Simulation summary

PBEsol gives PbVS3 (Pm-3m) a formation energy from the elements of -0.50 eV atom⁻¹.